Calculated properties

* Ga_As substitutional defect near the HfO<sub>2</sub>/GaAs(110) interface, 5.2 Å into the GaAs from interface 1, the upper (110) face of GaAs against HfO<sub>2</sub>, site bonded to 4 Ga: TASK (remark: one site in one model; its depth differs with its charge; the same calculation in HSE06 missed its lab check) effective Hubbard correlation energy U of the defect at charge +1 0.25 eV
* hydroxylated (-111) face of monoclinic-phase HfO<sub>2</sub> bearing 2.3 terminal and 2.3 bridging OH groups per square nanometer, C atom (in C12H29N3Ta; bonded to 2 H, N and C; one of 4 alike) of the adsorbed product of the step O-H* + Ta(NtBu)(NEt2)3 → O-Ta(NtBu)(NEt2)2* + HNEt2, θ = 0.76 nm⁻²: r2SCAN ΔSCF on r2SCAN+rVV10 geometries (remark: not checked against measurements; the product may have lower forms) core-level C 1s binding-energy shift (relative to C bonded to 2 H, N and C in gaseous Ta(NtBu)(NEt2)3, a mean over 6 such atoms) -0.44 eV, initial-state part of the C 1s shift (relative to C bonded to 2 H, N and C in gaseous Ta(NtBu)(NEt2)3, a mean over 6 such atoms) 0.59 eV, final-state (screening) part of the C 1s shift (relative to C bonded to 2 H, N and C in gaseous Ta(NtBu)(NEt2)3, a mean over 6 such atoms) -1.03 eV
* H_i in the SiO<sub>2</sub>/Si(001) interface region under −1.5% biaxial strain, on the a-SiO<sub>2</sub> side, 1.4 Å from interface 1, bonds: 1 Si at charge +1, 1 O at charge -1: hybrid DFT (HSE06) (remark: one site in one model; its rebonding leaves an atom further out short of a bond; the H stays a proton, with its electrons on the stack's own atoms; this method missed its lab check) effective Hubbard correlation energy U of the defect at charge 0 -0.39 eV
* amorphous In-Ga-Zn-O (In:Ga:Zn = 1:3:6), O atom (neighbours Zn at 1.88 Å (which has 3 O), Ga at 1.94 Å (4 O), Zn at 2.04 Å (4 O), Zn at 2.22 Å (4 O); 2.75 Å from the defect) at an O vacancy (charge +2; the missing O was bonded to 4 Zn; nearest metals Zn at 2.1 Å, Zn at 2.6 Å, Zn at 2.8 Å, Zn at 2.9 Å and Ga at 3.5 Å): DFT (r2SCAN) (remark: not checked against measurements; a learned potential made the glass; without the cell's charged background, about 0.2 eV higher per unit of positive charge; with the core hole its sign may differ) O 1s BE shift (initial state only) vs. mean O BE of the defect-free film 1.09 eV, initial-state O 1s core-level binding energy shift relative to the same atom in the defect-free structure 1.19 eV
* Ru2Al3 (I4/mmm), interstitial Br, most stable site, Br next to 2 Al and 4 Ru, host Al displaced off the lattice sites, Br taken from HBr with release of H2: DFT (r2SCAN) (remark: not checked against measurements; the small cell strains the interstitial, raising its energy) solution energy without ZPE correction 6.81 eV, solution energy E<sub>sol</sub> including zero-point energy 6.83 eV
* amorphous In-Ga-Zn oxide (In:Ga:Zn = 10:1:1), O atom (bonded to 2 In and 1 Ga; 2.73 Å from the defect) at an O vacancy with one H 2.3 Å away (charge -1; as H on metal; the missing O was bonded to 3 In; the metals nearest to the vacant site are In at 1.5 Å, In at 1.9 Å, In at 2.3 Å, In at 3.1 Å and In at 3.5 Å): DFT (r2SCAN) (remark: such values missed their lab check; a learned potential made the glass; it may ionize in a larger cell; metals trap two of the electrons, and in HSE06 such forms are almost never as stable as charge +1) C_Q (e²qQ/h) of ¹⁷O 4.03 MHz, electric field gradient asymmetry parameter 0.53
* hydroxylated (0001) surface of wurtzite ZnO with 5.6 bridging OH groups per nm², S atom (in SH; bonded to H, and to Zn of the surface) of the adsorbed product of the step OH* + H2S → SH* + H2O, θ = 0.92 nm⁻²: HSE06 ΔSCF on r2SCAN+rVV10 geometries (remark: not checked against measurements; the slab has an unscreened polarization field; the product may have lower forms) ΔBE(S 2p3/2) vs. gas-phase H<sub>2</sub>S (reference S bonded to 2 H) -5.33 eV
* reaction Hf(MeCp)2* → Hf(cyclo[C(CH2)CHCHCHCH])(MeCp)* + H* on Hf/N-terminated HfN(100): harmonic transition-state theory on rev-vdW-DF2 (remark: this method missed its lab check on barriers; the barrier may be too low, as DFT didn't follow the whole path) log10 of the forward rate coefficient in s⁻¹ at 200 °C 7.8, log10 of the forward rate coefficient in s⁻¹ at 300 °C 8.6, log10 of the forward rate coefficient in s⁻¹ at 400 °C 9.2
* bixbyite yttrium sesquioxide, calcium atom occupying an yttrium lattice site (Ca<sub>Y</sub>), yttrium site having 6 oxygen neighbours, mean distance 2.28 Å, excess of spin-up over spin-down worth 2 μB at charge +1 and 1 μB at charge 0: DD-r2SCAN + one-dimensional multiphonon theory with HSE06 coupling (remark: the same atoms are lower as another defect; the host also self-traps holes; from an extrapolated curve; such values missed their lab check badly, and real capture can be far faster) hole-capture cross section of the 0 charge state at 300 K, direct multiphonon process 7.7e-15 cm²
* amorphous In-Ga-Zn oxide (In:Ga:Zn = 2:1:2), O atom (bonded to 2 In and 1 Ga; 3.50 Å from the defect) at interstitial H (charge +1; as a hydroxyl; nearest metals In at 2.5 Å, In at 2.5 Å, In at 2.7 Å, Zn at 3.0 Å and In at 3.3 Å): HSE06 on r2SCAN geometries (remark: such values missed their lab check; a learned potential made the glass) C_Q (e²qQ/h) of ¹⁷O 6.38 MHz
* surface-fluorinated monoclinic ZrO<sub>2</sub>(-111) (F coverage: 18.0 atoms/nm²), reaction Zr(tfac)* + 3 F* → Zr vacancy + ZrF3(tfac)(g) (tfac = trifluoroacetylacetonate) at a top Zr atom (originally bonded to 6 F; already out on the surface, 6.4 Å from its lattice site), reconstructed surface, 1.33 nm² cell: HSE06-D3(BJ)//r2SCAN+rVV10 (remark: not checked against measurements; the surface has many rebuilt forms, and lower ones may exist; the surface is metastable, as it has a lower form) E<sub>des</sub> of the etch product 3.34 eV
* adsorbate-free Ta(110), surface Ta atom (bonded to 10 Ta, and to 2 C and W of the adsorbate; 0.1 Å above the adsorbate-free surface's top heavy atom) beside reacted W(CO)6 (split into C5O5W (on Ta) and CO (on Ta)), θ = 0.81 nm⁻²: r2SCAN on r2SCAN+rVV10 geometries (remark: other products may be lower) ground-state partial charge on Ta from Bader analysis 0.66 e, QTAIM charge of Ta in the presence of the core hole, including the hole's charge -0.08 e
* gallium mononitride, pair made of an arsenic atom occupying a nitrogen lattice site and a manganese atom occupying a gallium lattice site (As<sub>N</sub>–Mn<sub>Ga</sub>), charge +2, spin 1, about C3v symmetry, nucleus: Ga with 4 N at 1.94 to 1.98 Å, 4.75 Å from the atom with the most spin: DD-PBE0 on HSE06 geometries (remark: the isotropic part lacks core polarization) gallium-69 contact hyperfine constant 1.67 MHz, anisotropic part (A∥ − a<sub>iso</sub>)/2 of the ⁶⁹Ga hyperfine interaction 0.43 MHz
* trigonal tungsten hemicarbide (#162), magnesium diffusion via vacancies, occupying the W lattice site, associated with a missing W atom: optB86b-vdW on r2SCAN geometries (remark: not checked against measurements; activation energies built on it missed their lab check) in-plane migration barrier, (001) plane 3.09 eV, upper bound on the migration barrier for three-dimensional diffusion 3.18 eV, maximum saddle-point energy of the dopant-moving jumps, with the lowest dopant–vacancy pair as zero 1.43 eV
* HfO<sub>2</sub>:Sc (Pca2₁, 12.5% cation-site substitution, 3.12% of O sites vacant for charge balance), (001) film with ε<sub>xx</sub> = ε<sub>yy</sub> = 0% in the film plane, one Hf<sub>28</sub>Sc<sub>4</sub>O<sub>62</sub> SQS supercell, homogeneous reversal, former spacer layers carrying the polarization afterwards and former polar layers acting as spacers: DFT (LDA) (remark: the same calculation in r2SCAN+rVV10 missed its lab check; real films switch at far lower fields) intrinsic E<sub>c</sub> from the steepest slope of the path (forward) 10.6 MV/cm, backward intrinsic coercive field (maximum-slope estimate from the switching path) 12.5 MV/cm
* O interstitial close to the Si(001)/HfO<sub>2</sub> interface, 0.9 Å into the amorphous HfO2 from interface 2, the lower (001) face of Si against HfO2, bonded to 1 Hf + 1 Si at charge 0, bonded to 1 Hf + 1 Si at charge -2: hybrid DFT (HSE06) (remark: one site in one model; its rebonding leaves an atom further out short of a bond; the defect moves or rebonds away from this site; this method missed its lab check) effective Hubbard correlation energy U of the defect at charge -1 -3.11 eV
* crystalline SiO<sub>2</sub> in the α-cristobalite form, (101) face, with 4.9 F atoms/nm², ligand transfer F* + CH3COOH → CH3COO* + HF, which hands CH3COO to a top Si atom (originally bonded to 3 O and 1 F), 1.63 nm² supercell: r2SCAN+rVV10 ΔZPE of activation from the adsorbed state -0.06 eV, ZPE(TS) − ZPE(separated reactants) -0.02 eV, change in zero-point energy on adsorption, before reaction 0.04 eV, ΔZPE of reaction (separated reactants → separated products) -0.09 eV
* Ti(N(CH3)2)4 adsorbed on Si-terminated C54-TiSi2(111) precovered with 3.9 N(CH3)2 per nm², supercell area of 1.82 nm²: optB88-vdW//rev-vdW-DF2 (remark: the same calculation in rev-vdW-DF2 missed its lab check on clean surfaces; the search may have missed a lower arrangement of the layer) adsorption energy E<sub>ads</sub> (negative = bound) -0.86 eV
* the reaction HI* → H* + I* on Ni/Si-terminated NiSi(111) precovered with 6.0 I per nm², 1.16 nm² cell: harmonic transition-state theory on optB88-vdW//rev-vdW-DF2 (remark: the same calculation in rev-vdW-DF2 missed its lab check on clean surfaces' barriers; an adsorbed state may be short-lived) log10 of the forward rate coefficient in s⁻¹ at 200 °C 4.1, log10 of the forward rate coefficient in s⁻¹ at 300 °C 5.6, log10 of the forward rate coefficient in s⁻¹ at 400 °C 6.6
* the reaction AlH(CH3)2* → AlH(CH3)* + CH3* on Al-terminated Al3Ti(110) precovered with 3.6 N(CH3)2 per nm², 1.4 nm² cell: r2SCAN+rVV10//rev-vdW-DF2 (remark: this method puts whole depositions too far uphill; the layer rearranges into a higher form than its reference, and a lower one may exist; an adsorbed state may be short-lived; it may split as it lands) reaction energy for separately adsorbed reactants and products -0.53 eV
* amorphous In-Ga-O with In:Ga = 1:1, O atom (bonded to 1 In and 2 Ga at 1.79 to 2.18 Å), undefected host, quenched structure no. 5: r2SCAN with semicore states (remark: such values missed their lab check; a learned potential made the glass) C_Q (e²qQ/h) of ¹⁷O 5.10 MHz
* SiI<sub>2</sub>OC(CH<sub>3</sub>)(CHC(CH<sub>3</sub>)(O))* → SiIOC(CH<sub>3</sub>)(CHC(CH<sub>3</sub>)(O))* + I* on Co/Si-terminated CoSi<sub>2</sub>(110): optB88-vdW//rev-vdW-DF2 (remark: not checked against measurements) reaction energy for separately adsorbed reactants and products -0.21 eV
* β-gallium sesquioxide (#12), pair made of a fluorine atom occupying an oxygen lattice site and a zinc atom occupying a gallium lattice site (F<sub>O</sub>–Zn<sub>Ga</sub>), ground-state structure at each charge state q: hybrid DFT (HSE06) (remark: not checked against measurements) ΔE^f (q = 0, hydrostatic, ΔV/V<sub>0</sub> = -1.5%) 52 meV, ΔE^f (q = 0, hydrostatic, ΔV/V<sub>0</sub> = +1.5%) -53 meV, change in defect formation energy at -2% biaxial strain in the (001) plane for charge state 0 91 meV, change in defect formation energy at +2% biaxial strain in the (001) plane for charge state 0 -101 meV, change in defect formation energy at -1% strain under uniaxial stress along [100], charge state 0 0 meV, change in defect formation energy at +1% strain under uniaxial stress along [100], charge state 0 0 meV
* amorphous In-Ga-O with In:Ga = 1:5, O atom (neighbours Ga at 1.87 Å (which has 3 O), In at 2.13 Å (5 O), Ga at 2.15 Å (5 O), In at 2.23 Å (5 O); 3.27 Å from the defect) at an O vacancy holding one H (charge 0; as H on metal; the missing O was bonded to 1 In and 2 Ga; nearest metals Ga at 1.7 Å, In at 1.9 Å, Ga at 2.3 Å, Ga at 3.3 Å and In at 3.4 Å): DFT (r2SCAN) (remark: a learned potential made the glass; this form is never the stable one in HSE06) atomic s spin population ρ<sub>s</sub> in the PAW sphere 0.008 electrons, p spin population ρ<sub>p</sub> inside the atom's PAW sphere 0.061 electrons